crystal, symmetry, case, method, remark, result
amorphous SiO2 with 4.1 OH/nm², -, "reaction Ru(chd)(CO)3 → Ru(chd)(CO)2* + CO (Ru(chd)(CO)3 = tricarbonyl(1,3-cyclohexadiene)ruthenium) at a full inhibitor layer of bis(dimethylamino)dimethylsilane (bound by SiMe2(NMe2)2 + H* → SiC4H12N* + C2H7N; 2.1 per nm²), less one molecule per cell,, 1.45 nm² slab cell, gas phase at 10 Pa", transition-state theory on rev-vdW-DF2//r2SCAN+rVV10, not checked against measurements; one patch of a glass that a learned potential made; the reference layer relaxed to a lower form; the slab has a lower form; with estimated vibrations, Arrhenius activation energy of the reaction from the adsorbed state (250 °C) 1.63 eV; log10 of the rate constant of the reaction from the adsorbed state in s⁻¹ (250 °C) -1.3; log10 of the reverse rate constant in s⁻¹ (250 °C) 11.2; Arrhenius activation energy of desorption of the gaseous product (250 °C) 0.20 eV; log10 of the rate constant of desorption of the gaseous product in s⁻¹ (250 °C) 11.6; log10 of the reaction probability per collision (250 °C) -14.5
a-InGaZnO (In:Ga:Zn = 1:4:1) with one O atom replaced by Cl, -, "at an O site with original Ga–O bond lengths of 1.88, 1.89 and 2.00 Å, EF at the CBM, referenced to ½Cl2 and ½O2", HSE, a learned potential made the glass; not checked against measurements; one site in one model; may include the glass's own relaxation; includes a lasting rearrangement of the glass, formation energy (charge +1) 2.75 eV
4H-SiC, P63mc, "B on Si's site next to interstitial H, 4H polytype, charge -1, spin 1/2, on the hexagonal site of Si, about C3v symmetry, nucleus: Si with 4 C at 1.88 to 1.91 Å, 3.09 Å from the atom with the most spin, mean of 6 alike", r2SCAN on HSE06 geometries, the isotropic part lacks core polarization, isotropic ²⁹Si hyperfine coupling a -10.7 MHz; axial ²⁹Si hyperfine coupling b (A∥ = a + 2b) -1.82 MHz
germanium, -, "vacancy (VGe), at the measured lattice, charge -3, spin 1/2, about C1 symmetry, nucleus: Ge with 3 Ge at 2.49 to 2.54 Å, 3.19 Å from the atom with the most spin", HSE, probably depends on the cell's size; sensitive to the k-mesh; the isotropic part lacks core polarization, isotropic ⁷³Ge hyperfine coupling a -144 MHz; axial ⁷³Ge hyperfine coupling b (A∥ = a + 2b) -4.97 MHz